Simulation summary

LDA predicts that a parallel bilayer of GaSe-type InS on ZrSe2 sliding from AbC AbbA to AbC BccB stacking (atomic planes listed from the bottom, A/B/C for anions, layers strained to share one in-plane unit cell) (remark: not checked against measurements) has a lattice constant of 3.757 Å, a change in the electrostatic potential step (vacuum above minus below) of -37.3 mV, a switchable 2D polarization (half the magnitude of the change in the vertical dipole per area) of 0.165 pC/m, a sliding barrier (out of AbC AbbA stacking) of 33.28 meV per unit cell, a sliding barrier per area (out of AbC AbbA stacking) of 2.723 meV/Å² and a sliding barrier (out of AbC BccB stacking) of 4.91 meV per unit cell. LAK on r2SCAN geometries predicts that an O atom (bonded to 2 In and 2 Zn at 1.95 to 2.29 Å) in amorphous indium zinc oxide with an atomic In:Zn ratio of 2:1 (non-defective cell, melt-quench realization 4) (remark: such values missed their lab check; a learned potential made the glass) has a quadrupole coupling C_Q of ¹⁷O of 1.58 MHz. GGA-PBEsol predicts that the band of the umbrella of CH3 bonded to Si (2 modes per cell) at the reacting site after the step O-H* + SiMe3(OMe) → O-SiMe2(OMe)* + CH4 on amorphous SiO₂ slab bearing 4.1 OH per square nanometer of surface (supercell cross-section 1.5 nm²) (remark: such values missed their lab check in r2SCAN+rVV10; one small patch, and a learned potential made the glass; the product may have lower forms) has a harmonic wavenumber (intensity-weighted mean) of 1226 cm-1. PBE0-D3(BJ)/SMD//B3LYP-D4 predicts that the aqueous cleavage of the Si-N bond of Si(NHSiH3)2F-NHSiH3 (a cluster model of silicon nitride) by HF with H3PO4 (3 further explicit waters, etchant at 1 mol/L, its parts already together, associative path) (remark: this method missed its lab check; in ωB97M-V/SMD it lies below a neighboring minimum, so is no barrier from that side) has a Gibbs energy of the fourth transition state relative to the separated reactants (2 H transfers, 25 °C) of -12.8 kJ/mol. rev-vdW-DF2 gives the band of the symmetric Ir-N stretch of N bonded to two C and two Ir (mixed with the motion of the slab's own bonds; one mode per cell) at the reacting site before the step NMe2* + H* → HNMe2 (earlier: HNMe2 dissociates at a bond to H) on uncovered (111) face of iridium (supercell cross-section 1.0 nm²) (remark: not checked against measurements) an infrared intensity (per cell, field normal to the surface) of 0.8 km/mol. transition-state theory with Eckart tunneling on ωB97M-V//ωB97X-D3(BJ) predicts that the gas-phase oxygen transfer Ru(CH3)Cp(CO) + N2O → RuO(CH3)Cp(CO) + N2 (remark: this method missed its lab check on rates; spin-contaminated; needs a change of spin, so may be far slower; a far lower saddle may exist) has a log10 of the rate constant in cm³ molecule⁻¹ s⁻¹ (100 °C, singlet path, high-pressure limit) of -22.5, a log10 of the rate constant in cm³ molecule⁻¹ s⁻¹ (200 °C, singlet path, high-pressure limit) of -20.7, a log10 of the rate constant in cm³ molecule⁻¹ s⁻¹ (300 °C, singlet path, high-pressure limit) of -19.5 and a log10 of the rate constant in cm³ molecule⁻¹ s⁻¹ (400 °C, singlet path, high-pressure limit) of -18.6. HISS predicts that Au incorporated on the Zr sublattice in m-zirconium(IV) oxide (M_tot = 0 μ_B at q = -1, M_tot = 1 μ_B at q = -2) (remark: the host also self-traps holes; such barriers missed their lab check, and real ones can be far lower) has a classical capture barrier from the configuration-coordinate curves (hole capture at charge -2) of 1.16 eV and a Marcus capture barrier (hole capture at charge -2) of 0.92 eV. r2SCAN+rVV10 gives decohesion between adjacent (0001) planes in gallium monoselenide (P6₃/mmc) (β-GaS-type structure, cleaved across a 3.31 Å interplanar gap, Se-terminated on both faces) a rigid separation energy (at a rigid opening of 0.15 Å) of 0.003 J/m², a rigid separation energy (at a rigid opening of 0.3 Å) of 0.013 J/m², a rigid separation energy (at a rigid opening of 0.45 Å) of 0.028 J/m², a rigid separation energy (at a rigid opening of 0.6 Å) of 0.044 J/m², a rigid separation energy (at a rigid opening of 0.8 Å) of 0.066 J/m² and a rigid separation energy (at a rigid opening of 1.05 Å) of 0.093 J/m². r²SCAN gives an O atom (of a hydroxyl; neighbours In at 2.19 Å (which has 6 O), In at 2.34 Å (6 O), In at 2.49 Å (6 O); H at 0.979 Å; 0.98 Å from the defect) at interstitial H (charge +1; as a hydroxyl; nearest metals In at 2.5 Å, In at 2.7 Å, In at 2.7 Å, In at 2.8 Å and In at 2.9 Å) in amorphous indium gallium oxide with an atomic In:Ga ratio of 2:1 (remark: such values missed their lab check; a learned potential made the glass) a quadrupole coupling C_Q of ¹⁷O of -4.58 MHz and a field-gradient asymmetry η of 0.60. GGA-PBEsol predicts that the band of the Si-H stretch of SiH bonded to three Si (2 modes per cell) at the reacting site after the step O-H* + O-MoO2Cl* → (O)2MoO2* + HCl (earlier: MoO2Cl2 binds at O-H and loses Cl as HCl) on OH/H-terminated Si(100)-(2×1) (one of each per dimer, all OH on the same side of the dimer row) (supercell cross-section 1.2 nm²) (remark: the product may have lower forms) has a mean length of the stretching bonds of 1.503 Å. HISS gives F on O's site in amorphous InGaZnO4 of low density (4.75 g/cm³) (at an O site originally bonded to Zn at 2.06 Å, In at 2.07 Å, In at 2.09 Å) (remark: a learned potential made the glass; not checked against measurements; one site in one model) a Fermi level, counted upwards from the conduction band minimum, at which the ion takes two electrons and parts into a neutral O vacancy and a distant ion (charge +1) of -0.58 eV. PBEsol on HSE06 geometries predicts that In on Hf's site in HfO2 (Pca21) (charge -2, spin 1/2, about C1 symmetry, nucleus: Hf with 7 O at 2.03 to 2.29 Å, 3.67 Å from the atom with the most spin) (remark: this charge is never the stable one; the electron may be partly the host's own; the isotropic part lacks core polarization) has an isotropic ¹⁷⁷Hf hyperfine coupling a of 9.61 MHz and an axial ¹⁷⁷Hf hyperfine coupling b (A∥ = a + 2b) of -0.49 MHz.